Computed values

| Compound | System | Functional | Largest angle subtended at Mo by Cl and O [degrees] |
|---|---|---|---|
| gaseous MoCl3(OMe) | name: trichloro(methoxo)molybdenum | ωB97X-D3(BJ) | 113 |
| gaseous MoCl3(OiPr)⁻ | quartet, anion of: trichloro(isopropoxo)molybdenum | ωB97X-D3(BJ) | 124 |